Calculated properties

DD-RSH-CAM predicts that bismuth on the germanium site (BiGe) in CaGeO₃ perovskite (Pnma, No. 62) (on 1 of 8 sublattice sites) has a calculated gap between filled and empty levels of 1.701 eV, a net spin moment of the cell of 1 μB and a largest spin moment on one atom of 0.188 μB.
TASK gives the (110) NaAgC₂ surface (P4/mmm, No. 123) (film 15.8 angstroms in thickness) a calculated band gap of 2.59 eV.